Computed values

| Crystal | Space group | System | Method | Remark | Result |
|---|---|---|---|---|---|
| TiN (100) (bare starting surface, added oxygen coverage 8.4 nm⁻²) | - | recoil ejection of TiO from the surface, one trajectory at a recoil energy of 13.85 eV, collective outward-normal kick to TiO including bridging ligands, 5 Ti-N and 1 O-Ti surface bonds, Ti 1.80 Å below the highest atom, 0.71 nm² cell, 0 K | r2SCAN molecular dynamics | - | sphere-integrated magnetic moment on the TiO fragment after 8.37 fs 0.00 μ_B; sphere-integrated magnetic moment on the TiO fragment after 17.6 fs 0.00 μ_B; sphere-integrated magnetic moment on the TiO fragment after 28.06 fs 0.69 μ_B; sphere-integrated magnetic moment on the TiO fragment after 39.82 fs 0.83 μ_B; sphere-integrated magnetic moment on the TiO fragment after 52.42 fs 0.93 μ_B; sphere-integrated magnetic moment on the TiO fragment after 67.57 fs 0.93 μ_B |
| bixbyite yttria | - | titanium-for-yttrium substitution (TiY), yttrium site having 6 oxygen neighbours, mean distance 2.28 Å, excess of spin-up over spin-down worth 0 μB at charge +1 and 1 μB at charge 0 | DD-r2SCAN | such values missed their lab check | PL band width W(0 K) for electron capture by the +1 state 0.68 eV |
| the reaction 13 Al(CH3CH(CH2)CH3)3(g) + 9 Cu(P(CH3)3)Cp(g) → Cu9Al4(s) + 9 Al(CH3CH(CH2)CH3)2Cp(g) + 21 CH3C(CH2)CH3(g) + 9 P(CH3)3(g) + 21/2 H2(g) | - | - | optB88-vdW//rev-vdW-DF2 | this method missed its lab check, putting depositions too far uphill | ΔE_elec of reaction 6.22 eV; reaction free energy ΔG(T = 200 °C, pi = 1 bar for each gas) -15.80 eV; reaction free energy ΔG(T = 300 °C, pi = 1 bar for each gas) -19.69 eV; reaction free energy ΔG(T = 400 °C, pi = 1 bar for each gas) -23.59 eV |
| reaction of the F⁻ anion with GaF₂(H₂O)–NHGa(OH)₂(H₂O) (model compound for GaN) that cleaves the Ga–N linkage in water | - | 3 additional explicit water molecules, 1 M etchant, pathway in which the metal first binds the incoming group | ωB97M-V/SMD//B3LYP-D4 | this method missed its lab check; includes the metal's uptake of water; the metal may hold too few waters; forms with a further bridge, which can be much lower, were left out | electronic energy of the reactant complex relative to the isolated reactants -100.5 kJ mol⁻¹; ΔE_elec of TS1 (Ga-F formation) vs. separated reactants -73.7 kJ mol⁻¹; electronic energy of the intermediate (bond intact, new non-water ligand on the metal) relative to separated reactants -112.0 kJ mol⁻¹; ΔE(TS2, Ga–N cleavage) relative to separated reactants -39.1 kJ mol⁻¹; electronic energy of the product complex relative to the isolated reactants -109.3 kJ mol⁻¹ |
| α-AlF₃(011̄2) decorated with a single added AlF₃ unit | - | reaction Al* + 3 F* + 3 iPrOH(g) → Al(OiPr)3(g) + 3 HF(g) at the added Al atom (originally bonded to 5 F), cell area 1.92 nm² | HSE06-D3(BJ)//r2SCAN+rVV10 | r2SCAN+rVV10 missed its lab check on which materials etch | energy change of the overall reaction per etched atom 4.58 eV |
| Mo5Si3 | I4/mcm | W5Si3-type structure, in shear on (110) along [1-11], other stresses relaxed | r²SCAN | - | shear force per unit deformed area at 1.4% shear strain 1.89 GPa; shear force per unit deformed area at 3.5% shear strain 4.68 GPa; shear force per unit deformed area at 7% shear strain 9.03 GPa; shear force per unit deformed area at 10.5% shear strain 12.8 GPa; shear force per unit deformed area at 14% shear strain 15.5 GPa; shear force per unit deformed area at 17.5% shear strain 17.4 GPa |
| surface reaction Al(CH₃CH(CH₂)CH₃)(C5H5)* → Al(CH₃CH(CH₂)CH₃)* + C5H5* on RuAl(110) (Al/Ru termination) | - | - | harmonic transition-state theory on optB88-vdW//rev-vdW-DF2 | the same calculation in rev-vdW-DF2 missed its lab check on barriers | log10(k_rev/s⁻¹) at 300 °C, per site at unit coverages 8.5 |
| unfunctionalized NiAl(110) | - | ordered monolayer of the thiol C12H10S (R-SH → RS* + ½ H2, R = biphenyl-4-yl), 4.33 molecules/nm², 2 per cell | rev-vdW-DF2 | - | average number of bonds anchoring the adsorbate to the surface 3 per molecule; average length of the bonds between the molecule's sulfur and surface nickel 2.26 Å; average length of the bonds between the molecule's sulfur and surface aluminum 2.48 Å |
| gaseous SnMe3(OMe) | - | name: methoxotrimethyltin | binary-encounter-Bethe (BEB) theory on G0W0 levels//ωB97X-D3(BJ) | not checked against measurements | ionization rate constant Kiz for Maxwellian electrons at Te = 2 eV 4.3e-16 m³/s; ionization rate constant Kiz for Maxwellian electrons at Te = 3 eV 3.6e-15 m³/s; ionization rate constant Kiz for Maxwellian electrons at Te = 5 eV 2.4e-14 m³/s; ionization rate constant Kiz for Maxwellian electrons at Te = 10 eV 1.3e-13 m³/s |
| formation of P(O)(OH)₂(OGe(OH)(OGeH₃)₂) and GeH₃(OH) from H₃PO₄ and Ge(OH)(OGeH₃)₃ in water | - | undissociated solutes at 1 mol L⁻¹ in pure water, no explicit solvent molecules | ωB97M-V/C-PCM//B3LYP-D4 | checked against only a few measurements | ΔrG(25 °C) 8.2 kJ mol⁻¹ |
| amorphous In-Zn-O with In:Zn = 5:1 | - | O atom (bonded to 3 In and 1 Zn; 3.34 Å from the defect) at interstitial H (charge -1; as a hydroxyl; nearest metals Zn at 2.5 Å, In at 2.6 Å, In at 2.6 Å, In at 2.7 Å and In at 3.1 Å) | r²SCAN | such values missed their lab check; a learned potential made the glass; it may ionize in a larger cell; metals trap two of the electrons, and in HSE06 such forms are almost never as stable as charge +1; includes a lasting rearrangement of the glass | electric quadrupole coupling constant C_Q of the O-17 nucleus -2.14 MHz; EFG asymmetry parameter η 0.62 |
| amorphous In-Ga-O with In:Ga = 1:2 | - | In atom (bonded to 6 O at 2.14 to 2.36 Å), quenched, defect-free, sample ID 4 | r2SCAN with semicore states | such values missed their lab check, which had only other elements; a learned potential made the glass; the sign means little, as η is near 1 | QCC C_Q for In-115 111 MHz |
| GaAlSb₂ | No. 115 | titanium-for-gallium substitution (TiGa), alloy with an ordered atomic arrangement | r2SCAN+rVV10 with HSE06 band edges | this method missed its lab check on levels | no-phonon line energy for electron trapping by the defect in charge state +1 0.80 eV; Franck-Condon shift dFC for capture of an electron by a center of charge +1 0.06 eV; PL band width W(300 K) for electron capture by the +1 state 0.13 eV |
| α-Ga2O3 | R-3c | Cr on Ga's site, neutral, 3 unpaired electrons, averaged over directions | r2SCAN + T-matrix and Boltzmann transport | this method missed its lab check; leaves out scattering by the defect's spin or reorientation | lattice thermal conductivity at 300 K for a defect concentration of 1 × 10¹⁷ cm⁻³ 16.3 W/m-K; lattice thermal conductivity κL (300 K, 1e18 defects/cm³) 16.3 W/m-K; κ_lat(300 K) at a defect concentration of 1×10¹⁹ cm⁻³ 16.3 W/m-K; κph (T = 300 K, N_def = 1 × 10²⁰ cm⁻³) 16.0 W/m-K; lattice part of the thermal conductivity at 300 K with 1 × 10²¹ defects per cm³ 14.1 W/m-K |
| W (tungsten) | No. 229 | ordered In-for-W substitution (1 per 16 W sites), neutral W₁₅In supercell, space group Pm-3m, uniaxial tension along [100], transverse stresses relaxed | PBEsol | - | true stress at 1% tensile strain 3.51 GPa; true stress at 2.5% tensile strain 8.25 GPa; true stress at 5% tensile strain 14.9 GPa; true stress at 7.5% tensile strain 19.5 GPa; true stress at 10% tensile strain 21.7 GPa; true stress at 12.5% tensile strain 22.3 GPa |
| P63mc GaN containing 2.7×10²¹ cm⁻³ of Cl_N substitutional defects (6.25% of N sites) | - | neutral dopants on a regular lattice, r2SCAN cell of the dopant-free crystal, SOC off | HSE06 on r2SCAN geometries | not checked against measurements; the structure may be peculiar to so small a cell | computed HOMO–LUMO gap of the doped supercell over the sampled k-points 0.735 eV |
| the aqueous cleavage of the Ge-Se bond of GeH2(OH)-SeGeH3 (a cluster model of GeSe) by HBr | - | 3 further explicit waters, etchant at 1 mol/L, its parts already together, direct path with no adduct | r2SCAN-D4/SMD//B3LYP-D4 | this method missed its lab check | reactant-complex free energy at 25 °C, referenced to the free reactants 9.5 kJ mol⁻¹; free energy of the product complex with respect to the isolated reactants at 25 °C 48.0 kJ mol⁻¹ |
| six-coordinated surface site of ScF₃(100) | - | top Sc atom (originally bonded to 6 F) carrying 3 HCOO (the surface has 3 F fewer), cell area 1.62 nm² | r2SCAN+rVV10 | a state may be metastable | Sc Bader charge 2.25 e; total ligand charge by Bader partitioning -2.15 e; Δz of the Sc atom (positive outward) -0.17 Å; shortest Sc-surface bond distance, d_min 2.00 Å; number of remaining Sc–surface bonds 3 |
| bare anatase TiO2(001) | - | recoil ejection of O from the surface, O knocked outward at 0° to the surface normal, starting 0.92 Å below the highest atom, 3 O-Ti bonds to the substrate, 1.28 nm² supercell at 0 K | PBEsol on r2SCAN geometries | not checked against measurements | vertical dissociation energy for removing a neutral oxygen atom at fixed geometry 8.89 eV |
| W(CO)6 adsorbed on Si(110), with one H on each top Si atom | - | coverage 0.80 per nm², intact | r2SCAN+rVV10 | - | Bader net charge on the adsorbed molecule or its fragments -0.03 e; E_vac(after adsorption) − E_vac(before adsorption) -0.04 eV |
| a-In–Ga–Zn–O with cation ratio In:Ga:Zn = 3:1:1 | - | O atom (neighbours Ga at 2.08 Å (which has 4 O), In at 2.09 Å (5 O), In at 2.19 Å (6 O), In at 2.31 Å (6 O); 2.68 Å from the defect) at an O vacancy holding one H (charge +1; as H on metal; the missing O was bonded to 2 In and 1 Ga; nearest metals Ga at 1.8 Å, In at 2.1 Å, In at 2.6 Å, In at 3.2 Å and In at 3.7 Å) | r²SCAN | such values missed their lab check; a learned potential made the glass | electric quadrupole coupling constant C_Q of the O-17 nucleus 1.23 MHz; EFG asymmetry parameter η 0.76 |
| cubic zinc sulphide | - | hydrogen interstitial (Hᵢ), charge -1, C2v symmetry, atom: the defect's H, with 2 Zn as neighbours | r²SCAN | - | highest local vibrational mode (LVM) frequency with only this atom allowed to move 1276 cm-1; single-atom vibrational frequency along the axis of intermediate stiffness with all other atoms frozen 1073 cm-1; single-atom vibrational frequency in the softest direction with all other atoms frozen 817 cm-1 |
| α-quartz GeO2 | P3121 | Li on Ge's site, with the pure elements as reservoirs | HSE06 | not checked against measurements | ΔHf (EF = E_VBM + Eg/2) 6.50 eV; q minimizing the formation energy E_f(q) at EF = Eg/2 above the VBM -1 e; E_f(q = +2, EF = E_VBM) 1.90 eV; E_f(q = +1, EF = E_VBM) 4.12 eV; E_f(q = 0, EF = E_VBM) 6.66 eV; E_f(q = -1, EF = E_VBM) 9.29 eV |
| amorphous In-Ga-O with In:Ga = 2:1 | - | In atom (with a share of the trapped electrons; neighbours O at 2.09, 2.13, 2.24 and 2.31 Å; nearest metal Ga at 2.95 Å; 2.21 Å from the defect) at an O vacancy holding one H (charge -1; as H on metal; the missing O was bonded to 4 In; nearest metals In at 2.1 Å, In at 2.2 Å, In at 2.3 Å, In at 2.4 Å and Ga at 2.7 Å) | r²SCAN | such values missed their lab check, which had only other elements; a learned potential made the glass; it may ionize in a larger cell; metals trap two of the electrons, and in HSE06 such forms are almost never as stable as charge +1 | QCC C_Q for In-115 94 MHz; EFG asymmetry parameter η 0.78 |